Computed values

DFT (PBEsol) predicts that Pd_Hf in cubic Hf₃N₄ (I-43d) (8.33% Pd doping) has a lattice constant a of 6.663 Å, a mean distance from the doped site to its 8 nearest neighbours of 2.374 Å and a change in volume per atom of 0.522 %.
DFT (r2SCAN) gives Pb_Ta (site 1 of 2) in HfTa₂MoC₃ (R3m) (substitution level 1/8) a lattice constant a of 3.120 Å, a lattice constant c of 31.30 Å, a mean distance from the doped site to its 3 nearest neighbours of 2.547 Å and a change in volume per atom of 1.704 %.